Computed values

| compound | system | functional | h_H above the clean-surface top atomic plane [Å] | nearest-neighbor H–Si distance [Å] | nearest-neighbor H–Zr distance [Å] | distance from H to its nearest H neighbor in the adlayer [Å] | q_Bader(H) [e] |
|---|---|---|---|---|---|---|---|
| H absorbed interstitially just under the Si-terminated ZrSi2(021) surface | axes c < a < b, the most weakly bound atom of an adsorbed layer of 9.8 H atoms/nm² (6 per cell), with the others left on the surface, most stable site up to 2.58 Å deep | rev-vdW-DF2 | -2.93 | 1.80 | 1.98 | 4.03 | -0.55 |